Simulation summary

Task: estimate the AM05 result for the v(Sn)[0] defect (next to 3 Ge and 1 Sn) in Sn3GeSi8 in P3m1 (relative to the pure elements, supercell of 48 atoms) (remark: doubtful: it includes the strain energy of another functional's geometry).
Answer: E_form 1.51 eV

Task: estimate the r²SCAN result for the v(Mo)[0] defect (site 4 of 4) in tantalum molybdenum nitride (TaMo4N5) in Amm2 (relative to the pure elements, supercell of 50 atoms).
Answer: E_form -0.69 eV